Computed values

ScPtSn (Pnma) / r2SCAN / volumetric mass density: 9.98 g/cc / decomposition energy ΔE$_d$ (compound minus competing phases): 83 meV/atom / cohesive energy of the solid: 5.32 eV atom⁻¹ / DOS(E$_F$): 0.48 per eV per atom
WO2Cl2 (Cc) / r2SCAN+D4 / volumetric mass density: 4.56 g/cc / decomposition energy ΔE$_d$ (compound minus competing phases): -23 meV/atom [experiment: WO2Cl2 (orthorhombic): density = 4.67 g/cm³ (298 K)]